First-principles data

Formula; Symmetry; System; measured; Functional; Result
Co5Ag6Au; P3m1; -; -; PET-OMat-S (machine-learned potential); lowest zone-centre optic mode frequency (negative when imaginary) 17.07 cm-1
half-Heusler MnPdSb; -; -; -; GGA-PBE; lowest zone-centre optic mode frequency (negative when imaginary) 147.5 cm-1
orthorhombic C3NbTaW; Imm2, #44; -; -; MACE-MPA-0 (machine-learned potential); lowest zone-centre optic mode frequency (negative when imaginary) -42.82 cm-1
hexagonal ordered GaTe0.5S0.5; P-6m2, #187; under biaxial strain of +0.75% in the (0001) plane; -; PBE+D3(BJ); lowest zone-centre optic mode frequency (negative when imaginary) 23.21 cm-1
cubic CNNi8; Fm-3m, #225; -; -; MACE-MPA-0 (machine-learned potential); lowest zone-centre optic mode frequency (negative when imaginary) 54.38 cm-1
tetragonal O4SiZr; I4_1/amd, #141; -1.5% [110] uniaxial strain; unstrained O4SiZr (zircon, I41/amd): electronic permittivity = 3.84 (at optical frequencies, approximate), refractive index = 1.923 (at 589.3 nm, 293 K); r²SCAN; "lowest zone-centre optic mode frequency (negative when imaginary) 134.4 cm-1; average high-frequency dielectric constant 3.880; directionally averaged long-wavelength refractive index 1.970"
tetragonal ordered SnS0.25Se0.75; P4/mmm, #123; keeping the Pb4SSe3 lattice; -; GGA-PBE; lowest zone-centre optic mode frequency (negative when imaginary) -101.6 cm-1
cubic BiK3; Fm-3m, #225; +1% [110] uniaxial strain; -; rev-vdW-DF2; lowest zone-centre optic mode frequency (negative when imaginary) 54.56 cm-1